Simulation summary

At the r²SCAN+U level, monoclinic ZnMnO$_{3}$ in C2/m, monoclinic shows an energy offset ΔE to the next same-spin valence band of 0.21 eV.
At the r2SCAN meta-GGA level, orthorhombic W$_{13}$Mn$_{3}$ in Amm2, orthorhombic shows a product of resistivity and electron mean free path along the least favourable axis of 19.0 ×10⁻¹⁶ Ω m² and a spin polarization P of the electric current of -55 %.
According to r2SCAN meta-GGA, rhombohedral Li$_{3}$Ho$_{3}$ZrS$_{8}$ in R$\bar{3}$m, rhombohedral has an average partial charge on lithium by Bader partitioning of 0.91 e, an average partial charge on holmium by Bader partitioning of 1.96 e, an average partial charge on zirconium by Bader partitioning of 2.23 e and an average partial charge on sulfur by Bader partitioning of -1.36 e.
According to r²SCAN+rVV10 shifted to the HSE06 gap, monoclinic C$_{8}$H$_{23}$Cl$_{2}$N$_{3}$V in Cc, monoclinic has a refractive index n (λ → ∞) of 1.59, an optical dielectric constant of 2.53, a n at 589 nm of 1.61, a zero-frequency electronic birefringence Δn(0) of 0.112, a double refraction for 589 nm light of 0.123 and an Abbe number V$_{d}$ of 48.